Simulation summary

Q: What does r2SCAN+rVV10 give for a Mn<sub>5</sub>Ga<sub>6</sub>(001) slab (Immm) (11.8 Å film)?
A: The density of states within about 0.2 eV of the Fermi level is 0.506 states/eV per atom, the spin polarisation near the Fermi level is -31.65 % and the largest spin moment on one atom is 3.993 μB.

Q: What does r2SCAN meta-GGA give for a LaPt<sub>2</sub>Zn<sub>4</sub>(001) slab (P4<sub>2</sub>/mnm) (10.5 Å film) (remark: doubtful)?
A: The density of states within about 0.2 eV of the Fermi level is 0.506 states/eV per atom.

Q: What does TM give for a Ru<sub>2</sub>IrSi<sub>3</sub>(110) slab (P4/mmm) (10.4 Å film)?
A: The density of states within about 0.2 eV of the Fermi level is 0.290 states/eV per atom.

Task: estimate the DFT (PBEsol) result for a Ba<sub>5</sub>As<sub>2</sub>(001) slab (C2/c) (8.6 Å film).
Answer: density of states within about 0.2 eV of the Fermi level 0.957 states/eV per atom

Task: estimate the HISS result for a Co<sub>2</sub>ZnGe(110) slab (P4/mmm) (6.0 Å film).
Answer: density of states within about 0.2 eV of the Fermi level 0.305 states/eV per atom

Q: What does r2SCAN meta-GGA give for a Mg<sub>8</sub>Ag<sub>6</sub>Sn(10-11) slab (R-3) (12.8 Å film)?
A: The density of states within about 0.2 eV of the Fermi level is 0.391 states/eV per atom.

Task: estimate the r2SCAN meta-GGA result for MgLaGa<sub>2</sub>Al (I-4m2).
Answer: density of states within about 0.2 eV of the Fermi level 0.464 states/eV per atom

Task: estimate the DFT-LDA result for BaIn<sub>3</sub>Bi (I4mm).
Answer: density of states within about 0.2 eV of the Fermi level 0.458 states/eV per atom

Q: What does r2SCAN+SOC give for a Ti<sub>5</sub>ZnSb<sub>2</sub>(100) slab (I4/mcm) (10.4 Å film)?
A: The density of states within about 0.2 eV of the Fermi level is 1.038 states/eV per atom.

Q: What does DFT (PBEsol) give for a Ta<sub>4</sub>FePt(101) slab (P4/mcc) (5.9 Å film)?
A: The density of states within about 0.2 eV of the Fermi level is 1.142 states/eV per atom.

Q: What does DFT (PBEsol) give for a Sc<sub>4</sub>ZrRh<sub>5</sub>(110) slab (P4/mmm) (4.5 Å film) (remark: doubtful)?
A: The density of states within about 0.2 eV of the Fermi level is 0.650 states/eV per atom.

Q: What does AM05 give for BaZn<sub>2</sub> (Imma)?
A: The density of states within about 0.2 eV of the Fermi level is 0.607 states/eV per atom.

Task: estimate the HSE12s result for a (10-10)-oriented film of Y<sub>6</sub>GaAs<sub>2</sub> (about 14 Å thick (on the ordered crystal's own axes), with Lu for the outermost Y).
Answer: density of states within about 0.2 eV of the Fermi level 0.809 states/eV per atom

Task: estimate the optPBE-vdW result for a La<sub>3</sub>AuAg<sub>3</sub>(100) slab (Imm2) (7.4 Å film).
Answer: density of states within about 0.2 eV of the Fermi level 0.991 states/eV per atom

Task: estimate the WC result for a (0001)-oriented film of Fe<sub>2</sub>Co<sub>3</sub> (about 8 Å thick ({111} on the underlying cubic axes), with Ni for the outermost Co).
Answer: density of states within about 0.2 eV of the Fermi level 0.924 states/eV per atom, spin polarisation near the Fermi level -71.53 % and largest spin moment on one atom 2.737 μB

Task: estimate the DFT (PBEsol) result for Nb<sub>3</sub>Ir<sub>4</sub>Zn (P4/mmm).
Answer: density of states within about 0.2 eV of the Fermi level 0.787 states/eV per atom, shear modulus (Hill average) 105.1 GPa, Young's modulus (Hill average) 278.3 GPa, elastic constant C11 407.8 GPa, elastic constant C12 156.1 GPa and elastic constant C13 219.0 GPa